1. wurtzite GaN (P63mc), Cd on Ga's site next to Cd on Ga's site, charge +1, spin 3/2, about C1 symmetry, nucleus: Ga with 4 N at 1.94 to 1.95 Å, 3.85 Å from the atom with the most spin, mean of 2 alike: DD-PBE0 on HSE06 geometries C_Q(⁶⁹Ga) 7.88 MHz, spin density integrated over the atom's Voronoi cell -0.002 electrons